Crystal	Symmetry	Theory	Remark	Magnetic moment [μB/atom]
FeCuI<sub>4</sub>	#121	r2SCAN+rVV10	-	0.00
Ni<sub>3</sub>Zr<sub>3</sub>Sb<sub>4</sub>	#220	r2SCAN+rVV10	-	0.00
TlMnCl3	Pnma	r2SCAN+rVV10	-	0.00
GdBiCr2O6	Pmc21	DFT (r2SCAN)	the magnetic order is undecided	0.00
Sc2Co3Si5	C2/c	DFT (r2SCAN)	the magnetic order is undecided	0.00
Rb3LuO3	C2/m	hybrid DFT (HSE06)	-	0.00
Mn6BeZnC2	Fm-3m	DFT (r2SCAN)	-	1.94
BaRh2Be2	I4/mmm	DFT (r2SCAN)	-	0.00
PtNa<sub>2</sub>P<sub>2</sub>	#14	r2SCAN+rVV10	-	0.00
ZnKCs<sub>3</sub>Se<sub>3</sub>	#159	r2SCAN+rVV10	-	0.00
chalcopyrite-type zinc tin phosphide	-	r2SCANh	-	0.00
BeCO<sub>3</sub> (beryllium carbonate)	#20	r2SCAN0	-	0.00
CsCl-type cesium bromide	-	r2SCAN+rVV10	-	0.00
Ga<sub>2</sub>Mg<sub>2</sub>O<sub>5</sub>	#12	DFT (r2SCAN)	-	0.00
InBr (indium(I) bromide)	#221	r2SCAN+rVV10	-	0.00
Pu2MgRu	P4/mmm	DFT (PBE)	-	1.14
ZnNa<sub>2</sub>S<sub>2</sub>	#72	DFT (PBEsol)	-	0.00
wurtzite silver(I) iodide	-	DFT (r2SCAN)	-	0.00
molysite (FeCl3)	R-3	DFT (r2SCAN)	-	0.00
SnMgK<sub>2</sub>	#194	DFT (PBE)	-	0.00
LiSc2Ag	Fm-3m	DFT (PBE)	-	0.00
Ti<sub>2</sub>HfO<sub>6</sub>	#162	r2SCANh	-	0.00
TaO<sub>4</sub>B	#51	hybrid DFT (HSE06)	-	0.00
PtTl<sub>2</sub>S<sub>2</sub>	#157	r2SCAN+rVV10	-	0.00